[r²SCAN] Cu at the Σ9 (221)[1-10] symmetric tilt grain boundary in fcc Al, substituting on the most compressed Al site, one solute atom per 0.96 nm² (remark: this method missed its lab check): segregation energy from a substitutional site in bulk Al (negative if bound) = 0.01 eV